{"formula": "orthorhombic ReSnS₂Te₂", "sg": "No. 44", "xc": "DFT (PBEsol)", "D(E) averaged from about 0.4 eV below to about 0.4 eV above E_F [states/eV per atom]": 0.403}
{"formula": "orthorhombic ordered V₂CoNiSi₀.₅Ge₁.₅", "sg": "No. 42", "xc": "BLYP", "remark": "doubtful", "D(E) averaged from about 0.4 eV below to about 0.4 eV above E_F [states/eV per atom]": 0.695, "spin polarisation in the vicinity of the Fermi level [%]": 64.67}
{"formula": "trigonal SnSi₃CGe₃", "sg": "No. 156", "xc": "GFN1-xTB (tight binding)", "D(E) averaged from about 0.4 eV below to about 0.4 eV above E_F [states/eV per atom]": 0.187}
{"formula": "trigonal ordered Si₀.₅Ge₀.₃₇₅Sn₀.₁₂₅", "sg": "No. 156", "xc": "DFT (PBE)", "D(E) averaged from about 0.4 eV below to about 0.4 eV above E_F [states/eV per atom]": 0.081}
{"formula": "trigonal TaMoN₂", "sg": "No. 164", "case": "neutral Ta vacancy, 36-atom supercell", "xc": "r2SCAN meta-GGA", "D(E) averaged from about 0.4 eV below to about 0.4 eV above E_F [states/eV per atom]": 0.307}
{"formula": "rhombohedral Li₃Ga₂", "sg": "No. 166", "case": "neutral antisite Li on the Ga sublattice, 35-atom supercell", "xc": "optB88-vdW", "D(E) averaged from about 0.4 eV below to about 0.4 eV above E_F [states/eV per atom]": 0.219}
{"formula": "rhombohedral ordered Sn₀.₂₅Ge₀.₇₅", "sg": "No. 160", "xc": "rSCAN", "D(E) averaged from about 0.4 eV below to about 0.4 eV above E_F [states/eV per atom]": 0.051}
{"formula": "orthorhombic iron", "sg": "No. 63", "case": "(101̄0) biaxial strain, ε_∥ = +1.5%", "xc": "LDA (VWN)", "remark": "doubtful", "D(E) averaged from about 0.4 eV below to about 0.4 eV above E_F [states/eV per atom]": 1.394}
{"formula": "PdTaNbS₆", "case": "neutral antisite Pd on the S sublattice (site 1 of 6) in a sheet, 27-atom supercell", "xc": "DFT (PBE)", "remark": "doubtful: the average over energy may be far from the value at the Fermi level itself, and can even change the other way", "D(E) averaged from about 0.4 eV below to about 0.4 eV above E_F [states/eV per atom]": 0.181}
{"formula": "orthorhombic nickel monosilicide", "sg": "No. 59", "case": "neutral O at an interstitial site, 32-atom supercell", "xc": "DFT (PBEsol)", "D(E) averaged from about 0.4 eV below to about 0.4 eV above E_F [states/eV per atom]": 0.291}
{"formula": "MoSi4C5", "sg": "P3m1", "case": "N substituting for C (site 5 of 5), 5% N", "xc": "r2SCAN meta-GGA", "D(E) averaged from about 0.4 eV below to about 0.4 eV above E_F [states/eV per atom]": 0.238}
{"formula": "orthorhombic tungsten disilicide", "sg": "No. 69", "xc": "r2SCAN meta-GGA", "D(E) averaged from about 0.4 eV below to about 0.4 eV above E_F [states/eV per atom]": 0.099}
{"formula": "sudburyite (PdSb)", "sg": "P63/mmc", "case": "Zn substituting for Pd, 1 in 16", "xc": "r2SCAN meta-GGA", "D(E) averaged from about 0.4 eV below to about 0.4 eV above E_F [states/eV per atom]": 0.419}
{"formula": "orthorhombic Li₂Mg", "sg": "No. 63", "case": "(100) face, film 12.2 angstroms in thickness", "xc": "DFT (PBEsol)", "D(E) averaged from about 0.4 eV below to about 0.4 eV above E_F [states/eV per atom]": 0.548}
{"formula": "trigonal Co₃Ag₃Cu₃In₂Pd", "sg": "No. 156", "xc": "MS2", "D(E) averaged from about 0.4 eV below to about 0.4 eV above E_F [states/eV per atom]": 0.461, "spin polarisation in the vicinity of the Fermi level [%]": -28.20, "largest on-site spin moment [Bohr magnetons]": 1.844}
{"formula": "fluorite-type CoSi2", "sg": "Fm-3m", "xc": "DFT (PBEsol)", "D(E) averaged from about 0.4 eV below to about 0.4 eV above E_F [states/eV per atom]": 0.337}
{"formula": "In", "sg": "I4/mmm", "case": "Ga substituting for In, 12.5% Ga", "xc": "DFT (PBE)", "remark": "doubtful: the k-mesh, or the interpolation on it, may be too coarse", "D(E) averaged from about 0.4 eV below to about 0.4 eV above E_F [states/eV per atom]": 0.498}
{"formula": "rhombohedral Zr₂Rh₄AlPb", "sg": "No. 166", "case": "Zr-site Ta, 1 out of 8", "xc": "DFT (PBEsol)", "D(E) averaged from about 0.4 eV below to about 0.4 eV above E_F [states/eV per atom]": 0.562}
{"formula": "orthorhombic Ni₂Cu₃Ag", "sg": "No. 38", "xc": "DFT (PBEsol)", "remark": "doubtful", "D(E) averaged from about 0.4 eV below to about 0.4 eV above E_F [states/eV per atom]": 0.747}
{"formula": "monoclinic Ge₆SiC₃", "sg": "No. 8", "xc": "PBE+D3(BJ)", "D(E) averaged from about 0.4 eV below to about 0.4 eV above E_F [states/eV per atom]": 0.078}
{"formula": "hexagonal TaGaP", "sg": "No. 189", "xc": "r2SCAN meta-GGA", "D(E) averaged from about 0.4 eV below to about 0.4 eV above E_F [states/eV per atom]": 0.449}
{"formula": "hexagonal NbZrN₂", "sg": "No. 187", "xc": "DFT (PBEsol)", "D(E) averaged from about 0.4 eV below to about 0.4 eV above E_F [states/eV per atom]": 0.377}
{"formula": "lacunar spinel GaTa₄Se₈", "case": "Ta-site Nb, 6.25% Nb doping", "xc": "r2SCAN meta-GGA", "remark": "doubtful: the cells may differ in a second way, such as a distortion that only some of them made, so their differences needn't come from the stated change", "D(E) averaged from about 0.4 eV below to about 0.4 eV above E_F [states/eV per atom]": 0.327}
{"formula": "hexagonal molybdenum mononitride", "sg": "No. 194", "case": "neutral N vacancy, -0.8% biaxial strain in the (0001) plane, 32-atom supercell", "xc": "r2SCAN meta-GGA", "D(E) averaged from about 0.4 eV below to about 0.4 eV above E_F [states/eV per atom]": 0.389}
{"formula": "orthorhombic CsKNO₈Br", "sg": "No. 22", "xc": "DFT (PBE)", "remark": "doubtful: the average over energy may be far from the value at the Fermi level itself, and can even change the other way", "D(E) averaged from about 0.4 eV below to about 0.4 eV above E_F [states/eV per atom]": 0.635}
{"formula": "hexagonal TiMoS₂Se₂", "sg": "No. 187", "case": "neutral antisite S on the Mo sublattice, 24-atom supercell", "xc": "DFT-LDA", "D(E) averaged from about 0.4 eV below to about 0.4 eV above E_F [states/eV per atom]": 0.494}
{"formula": "MgAu2PbSn2", "sg": "R3m", "xc": "DFT-LDA", "D(E) averaged from about 0.4 eV below to about 0.4 eV above E_F [states/eV per atom]": 0.402}
{"formula": "hexagonal ordered Hf₀.₅Zr₀.₅", "sg": "No. 187", "case": "(0001) biaxial strain, ε_∥ = -3%", "xc": "DFT-LDA", "D(E) averaged from about 0.4 eV below to about 0.4 eV above E_F [states/eV per atom]": 1.143}
{"formula": "trigonal Pd₂AuSn₂", "sg": "No. 156", "case": "Sn-site Al (6-fold site), 1 out of 12", "xc": "DFT (PBEsol)", "remark": "doubtful", "D(E) averaged from about 0.4 eV below to about 0.4 eV above E_F [states/eV per atom]": 0.323}
{"formula": "CsCl-type AgLi", "sg": "Pm-3m", "xc": "DFT (PBEsol)", "D(E) averaged from about 0.4 eV below to about 0.4 eV above E_F [states/eV per atom]": 0.271}
{"formula": "V₂CO₂", "case": "2D slab", "xc": "DFT (PBEsol)", "D(E) averaged from about 0.4 eV below to about 0.4 eV above E_F [states/eV per atom]": 0.696, "spin polarisation in the vicinity of the Fermi level [%]": 24.16, "largest on-site spin moment [Bohr magnetons]": 0.361}
{"formula": "HfTiSi4", "sg": "F222", "case": "Ta substituting for Hf, 1 in 6", "xc": "r2SCAN meta-GGA", "D(E) averaged from about 0.4 eV below to about 0.4 eV above E_F [states/eV per atom]": 0.291}